Q: What does r2SCAN+rVV10 give for BaCaTi2O6 (P4mm, tetragonal)?
A: The electron effective mass is 0.66 electron masses.

Q: What does LDA give for CdZnS2 (P-4m2, tetragonal)?
A: The electron effective mass is 0.14 electron masses.

Q: What does WC give for Ge3Sn3N8 (Pm, monoclinic)?
A: The electron effective mass is 0.16 electron masses.

Q: What does rSCAN give for Pb2ZrTiO6 (Pmm2) (remark: doubtful)?
A: The electron effective mass is 1.12 electron masses.

Task: estimate the PBEsol result for Al2PAs (P3m1, trigonal) (-4.5% biaxial strain in the (11-20) plane).
Answer: electron effective mass 0.34 electron masses

Task: estimate the PBE result for Na2HCl (P4/mbm, tetragonal).
Answer: electron effective mass 0.46 electron masses

Task: estimate the PBE result for Mg2ZnO3 (P-3m1, trigonal).
Answer: electron effective mass 0.30 electron masses

Q: What does GLLB-SC give for Cd4SSeTe2 (Pm, monoclinic)?
A: The electron effective mass is 0.09 electron masses.

Task: estimate the PBE result for LiZnPO4 (I-4, tetragonal) (+1% uniaxial strain along [001]).
Answer: electron effective mass 0.54 electron masses

Q: What does rSCAN give for Na2GaAlO4 (C2/m)?
A: The electron effective mass is 0.37 electron masses.

Task: estimate the PBE result for Li3Te4TaO12 (P1, triclinic) (-1.5% biaxial strain in the (001) plane).
Answer: electron effective mass 1.37 electron masses

Task: estimate the PBE result for Ag3CuI4 (P-43m) (+2.4% biaxial strain in the (110) plane, other dimensions held).
Answer: electron effective mass 0.17 electron masses

Q: What does r²SCAN give for ZnSnO3 (R32, rhombohedral)?
A: The electron effective mass is 0.22 electron masses.

Task: estimate the GFN1-xTB (tight binding) result for Mo3WSe8 (Pmm2, orthorhombic) (+0.75% biaxial strain in the (010) plane).
Answer: electron effective mass 1.05 electron masses

Task: estimate the PBEsol result for PbTi2SnO6 (P4mm, tetragonal) (-0.75% biaxial strain in the (110) plane) (remark: doubtful).
Answer: electron effective mass 0.89 electron masses

Task: estimate the PBEsol result for Na2Be3S4 (P-6m2, hexagonal) (-1.2% biaxial strain in the (0001) plane).
Answer: electron effective mass 0.55 electron masses